Calculated properties

HSE06+D3 gives an ultrathin sheet of SiAsS (space group P-1) (4-layer stack) (remark: doubtful: the cell may not be fully relaxed) a vertical distance between the top and bottom atoms of 19.20 angstrom and an average spacing between adjacent layers of 5.476 angstrom.
DFT-r2SCAN gives a neutral Hg vacancy in a sheet of HgI2 (24-atom cell) a vertical distance between the top and bottom atoms of 6.601 angstrom and a largest displacement of a host atom of 2.334 angstrom.
DFT-HSE06 predicts that a neutral Se vacancy in a sheet of WMoS3Se (36-atom cell) has a vertical distance between the top and bottom atoms of 3.375 angstrom, an average outward breathing displacement of the defect's nearest neighbours of -0.027 angstrom and a largest displacement of a host atom of 0.123 angstrom.
r²SCAN+D3(BJ) predicts that an ultrathin sheet of Li2HOCl (space group P4mm) (2-layer stack) has a vertical distance between the top and bottom atoms of 7.514 angstrom and an average spacing between adjacent layers of 4.534 angstrom.
DFT-PBEsol gives a (110) thin film of CsH2N (around 10 Å in thickness, indices relative to the ordered structure's axes, outermost H exchanged for Li) a vertical distance between the top and bottom atoms of 10.80 angstrom and a separation between a replacement atom and the closest atom in the rest of the thin film of 1.740 angstrom.
DFT-PBEsol gives a (110) thin film of LaCN2F (around 13 Å in thickness, indices relative to the ordered structure's axes, outermost F exchanged for H) a vertical distance between the top and bottom atoms of 11.73 angstrom and a separation between a replacement atom and the closest atom in the rest of the thin film of 2.330 angstrom.
HSE06+D3 predicts that an ultrathin sheet of calcium hydride iodide (CaHI) (space group P4/nmm) (1L) has a vertical distance between the top and bottom atoms of 5.644 angstrom and a cell parameter a of 3.990 angstrom.
DFT-HSE06 gives the neutral point defect V(Y) in a sheet of YFBr2 (36-atom supercell) a vertical distance between the top and bottom atoms of 4.023 angstrom, an average outward breathing displacement of the defect's nearest neighbours of 0.140 angstrom and a largest displacement of a host atom of 0.724 angstrom.
DFT-PBEsol gives a neutral As-on-Se antisite (next to 3 As and 3 Bi) in a sheet of BiAsSe3 (45-atom cell) a vertical distance between the top and bottom atoms of 6.783 angstrom, an average outward breathing displacement of the defect's nearest neighbours of -0.072 angstrom and a largest displacement of a host atom of 0.289 angstrom.
DFT-r2SCAN gives the neutral point defect Ge(P) in a sheet of germanium phosphide (GeP) (48-atom supercell) a vertical distance between the top and bottom atoms of 4.750 angstrom, an average outward breathing displacement of the defect's nearest neighbours of 0.006 angstrom and a largest displacement of a host atom of 0.100 angstrom.
DFT-HSE06 gives a neutral Sn vacancy in a sheet of MnSnS4 (36-atom cell) a vertical distance between the top and bottom atoms of 3.713 angstrom, an average outward breathing displacement of the defect's nearest neighbours of -0.287 angstrom and a largest displacement of a host atom of 0.759 angstrom.
DFT-r2SCAN gives the neutral point defect Pt(Hf) in a sheet of HfPtSe2Te2 (36-atom supercell) a vertical distance between the top and bottom atoms of 3.377 angstrom, an average outward breathing displacement of the defect's nearest neighbours of -0.095 angstrom and a largest displacement of a host atom of 0.368 angstrom.
DFT-r2SCAN gives the point defect P(Se) (site 4 of 4) in a sheet of Zr3TaSe8 (P doping level: 6.25%) a vertical distance between the top and bottom atoms of 3.227 angstrom, a doped-site bond distance d_avg, averaged over the 3 nearest neighbours of 2.522 angstrom and a change in the in-plane area per atom of 0.856 %.
DFT-HSE06 gives a neutral Se vacancy in a sheet of BiSeBr (36-atom cell) a vertical distance between the top and bottom atoms of 3.418 angstrom, an average outward breathing displacement of the defect's nearest neighbours of -0.155 angstrom and a largest displacement of a host atom of 0.173 angstrom.
DFT-HSE06 gives the point defect P(Si) in a sheet of silicon carbide (SiC) (P doping level: 4.17%) a vertical distance between the top and bottom atoms of 0.000 angstrom, a doped-site bond distance d_avg, averaged over the 3 nearest neighbours of 1.730 angstrom and a change in the in-plane area per atom of -0.261 %.
DFT-r2SCAN gives the point defect As(Se) (site 1 of 5) in a sheet of Ga8Te3Se5 (As doping level: 10%) a vertical distance between the top and bottom atoms of 4.958 angstrom, a doped-site bond distance d_avg, averaged over the 3 nearest neighbours of 2.441 angstrom and a change in the in-plane area per atom of 0.793 %.
DFT-PBEsol predicts that a (100) thin film of Rb2NiH4 (around 9 Å in thickness, indices relative to the ordered structure's axes, outermost H exchanged for Cl) has a vertical distance between the top and bottom atoms of 9.117 angstrom and a separation between a replacement atom and the closest atom in the rest of the thin film of 2.152 angstrom.
DFT-r2SCAN gives the neutral point defect V(Ag) in a sheet of AgBrCl (36-atom supercell) a vertical distance between the top and bottom atoms of 3.190 angstrom, an average outward breathing displacement of the defect's nearest neighbours of 0.026 angstrom and a largest displacement of a host atom of 0.210 angstrom.
DFT-r2SCAN predicts that the neutral point defect V(S) (site 1 of 3) in a sheet of Bi5SbS3Te6 (30-atom supercell) has a vertical distance between the top and bottom atoms of 7.727 angstrom, an average outward breathing displacement of the defect's nearest neighbours of -0.107 angstrom and a largest displacement of a host atom of 0.493 angstrom.
DFT-HSE06 predicts that a neutral Hf vacancy in a sheet of HfSeHBr (36-atom cell) has a vertical distance between the top and bottom atoms of 3.835 angstrom, an average outward breathing displacement of the defect's nearest neighbours of 0.046 angstrom and a largest displacement of a host atom of 0.590 angstrom.
DFT-r2SCAN predicts that the neutral point defect Vac(Cd) in a sheet of VCdI4 (36-atom supercell) has a vertical distance between the top and bottom atoms of 3.367 angstrom, an average outward breathing displacement of the defect's nearest neighbours of 0.046 angstrom and a largest displacement of a host atom of 0.182 angstrom.
DFT-r2SCAN gives the neutral point defect V(Fe) in a sheet of FePd2O6 (36-atom supercell) a vertical distance between the top and bottom atoms of 2.042 angstrom, an average outward breathing displacement of the defect's nearest neighbours of 0.223 angstrom and a largest displacement of a host atom of 0.231 angstrom.
r²SCAN+rVV10 gives an ultrathin sheet of NiC4N2H8O4 (space group C2/m) (2-layer stack) a vertical distance between the top and bottom atoms of 6.622 angstrom and an average spacing between adjacent layers of 4.140 angstrom.
DFT-PBEsol gives a neutral Sn vacancy (next to 1 S and 5 Se) in a sheet of Sn3S2Se4 (27-atom cell) a vertical distance between the top and bottom atoms of 3.496 angstrom, an average outward breathing displacement of the defect's nearest neighbours of -0.416 angstrom and a largest displacement of a host atom of 2.290 angstrom.